HSE predicts that Sc2ZrGaO (space group P4/mmm) has a calculated band gap of 0.00 eV.

r2SCAN+D3(BJ) gives LiZrNO (space group Pmmn, No. 59) a calculated band gap of 2.13 eV.

r²SCAN predicts that NbTi2C2 (space group R-3m, No. 166) has a calculated band gap of 0.00 eV.

r2SCAN+rVV10 gives Sr2TeI2 (space group R-3m, No. 166) a calculated band gap of 3.14 eV.